compound & method & remark & result \\
\hline
In$_{2}$O$_{3}$-SnO$_{2}$-SiO$_{2}$ glass (32.5 mol% SiO$_{2}$ and 25 mol% In$_{2}$O$_{3}$, balance SnO$_{2}$) & r2SCAN with HSE06's shift & a learned potential made the glass & refractive index at 633 nm 1.938 \\
glassy B$_{22}$Co$_{58}$Fe$_{20}$ & r²SCAN & a learned potential made the glass & density 8.034 g/cm³; mean coordination 12.2; mean bond length 2.410 Å; formation energy 0.00373 eV/atom \\